First-principles data

SevenNet-l3i5+D3(BJ) (machine-learned potential) predicts that Ca4 Mg1 O6 Sr1 (C2/m) has a formation energy of -2.94 eV per atom.
MACE-MPA-0 (machine-learned potential) predicts that Ag at the Ni position in As1 Ni1 Zn1 (F-43m) (site fraction 1/8) has a substitution energy of 1.11 eV.
r2SCAN predicts that C substituting for P in Ba2ScP2 (C2/c) (1 in 12) has a substitution energy of 3.20 eV.
r2SCAN gives Ga1 Pt1 Zr1 (P-62m) a volume of 17.6 Å³ per atom.
SevenNet-0+D3(BJ) (machine-learned potential) gives Hf2Zr3S7Se3 (Cm) a volume of 22.3 Å³ per atom.
HISS gives F6 Sr1 Zn2 (11-20) (P-31m) (10.6 Å thick film) a theoretical band gap of 7.67 eV.
r2SCAN+D3(BJ) predicts that a neutral S vacancy (site 2 of 3) in Hf2 S3 Se3 Sn1 (P3m1) (63-atom simulation cell) has a mean outward shift of the defect site's first shell of neighbours of 0.079 Å and a largest shift of a host atom of 0.572 Å.
HSE06 gives monocalcium aluminate (010) (P2_1/m) (5.7 Å thick film) an electron affinity of 1.20 eV.
MACE-MPA-0 (machine-learned potential) predicts that a neutral As vacancy (next to 2 Ga and 2 In) in Al2 As6 Ga1 In3 (Cm) (36-atom host supercell, chemical potentials taken from the elemental phases) has a formation energy of 2.24 eV.
LDA gives Mg1 Rh2 Zn2 (100) (P4/mbm) (6.9 Å thick film) a density of states within about 0.2 eV of the Fermi level of 0.540 states/eV per atom.
PBEsol gives a neutral Co-on-Sc antisite in ScCo2NiC (P4/mmm) (30-atom cell) a mean outward shift of the defect site's first shell of neighbours of -0.087 Å and a largest shift of a host atom of 0.141 Å.
HSE03 predicts that Ge1 Nb2 Si5 Ti1 (C2) has a volume of 14.5 Å³ per atom.
HSE06 predicts that As5 Sc4 Ti1 (110) (I4/m) (11.9 Å thick film) (remark: doubtful: it includes the strain energy of another functional's geometry) has a surface energy of 1.12 J/m².
PBEsol predicts that Al5 Ni2 Ta1 Ti2 (100) (P4/mbm) (17.2 Å thick film) has a work function of 4.11 eV.
HSE06 predicts that Nb1 Ni2 (001) (I4/mmm) (7.8 Å thick film) has a density of states within about 0.2 eV of the Fermi level of 0.720 states/eV per atom.
HSE06 gives the (11-20) surface of CoAs2O6 (P-31m) (7.2 Å film) (remark: not the ground state) an electron affinity of 4.95 eV.
HSE06+BSE predicts that a freestanding sheet of Se6 Sn2 Zr1 (P-31m) (1L) has a binding energy of the lowest direct exciton of 0.456 eV and an energy of the lowest bright exciton of 0.932 eV.
BEEF-vdW gives a neutral Se vacancy (next to 1 Cu and 3 Pd) in Pd5CuSe8 (I-4m2) (28-atom cell) a density of states within about 0.4 eV of the Fermi level of 0.509 states/eV per atom.
DSH gives Hf substituting for Hg in cinnabar (HgS) (P3221) (1 in 12) a theoretical widest gap near the Fermi level of 0.374 eV and a theoretical gap between filled and empty levels of 0.259 eV. Experiment gives undoped HgS (red HgS, P3121) a band gap of 2.1 eV.
r2SCAN+SOC predicts that Si6 V1 W2 (001) (C222) (6.4 Å thick film) has a density of states within about 0.2 eV of the Fermi level of 0.514 states/eV per atom.
PBEsol predicts that Pd4 W1 (I4/m) has a bulk modulus of 245 GPa.
PBEsol predicts that Ge1 Ta2 (101) (I4/mcm) (6.0 Å thick film) has a density of states within about 0.2 eV of the Fermi level of 1.001 states/eV per atom.
WC predicts that As3 Sc2 Ti1 (110) (I4/mmm) (5.3 Å thick film) (remark: doubtful: it includes the strain energy of another functional's geometry) has a surface energy of 0.78 J/m².
r2SCAN+D3(BJ)-ATM predicts that Zr at the Cu position in delafossite copper indium oxide (R-3m) (site fraction 1/13) has a substitution energy of -0.76 eV.
HSE06 predicts that a neutral Pt vacancy in Al1 Mo3 Nb3 Pt1 (R3) (32-atom simulation cell) has a density of states within about 0.4 eV of the Fermi level of 0.779 states/eV per atom.
HSE06 gives neutral Bi on the Sn site in Au1 Bi1 Sn1 (F-43m) (24-atom simulation cell) a density of states within about 0.4 eV of the Fermi level of 0.321 states/eV per atom.
HSE06+D3(BJ) predicts that Cd at the Bi position in kawazulite (Bi2Te2Se) (site fraction 1/14) (remark: doubtful: it includes the strain energy of another functional's geometry) has a substitution energy of 0.46 eV.
MS-PBEl predicts that K3 Nb1 O2 S2 (Fmm2) has a theoretical band gap of 3.73 eV.
PBEsol predicts that Pb5 S4 Se2 Sn1 (P-3m1) has a volume of 26.1 Å³ per atom.
WC predicts that ScBiSe3 (P21/m) (remark: doubtful: it includes the strain energy of another functional's geometry) has a formation energy of -1.07 eV per atom.
HSE06 gives tetragonal barium peroxide (100) (I4/mmm) (9.4 Å thick film) a mean distance to the nearest neighbour of 1.865 Å, a distance between the film's outermost nuclei of 7.456 Å and a shortest distance between two atoms of 1.464 Å.
MACE-MPA-0 (machine-learned potential) gives Hf2 Ni2 Sn1 (100) (P4_2/mnm) (14.0 Å thick film) a surface energy of 1.65 J/m².